Computed values

Calculations on a defect pair of nitrogen incorporated on the oxygen sublattice and sulfur incorporated on the oxygen sublattice in zincite (zinc oxide) (charge 0, spin 1/2, about Cs symmetry, nucleus: Zn with 1 N at 1.97 Å and 3 O at 2.00 Å, 1.97 Å from the atom with the most spin) with HSE (remark: the isotropic part lacks core polarization) yield a ⁶⁷Zn Fermi contact parameter a of -15.4 MHz and a b(⁶⁷Zn) (hyperfine convention A∥ = a + 2b) of 2.67 MHz.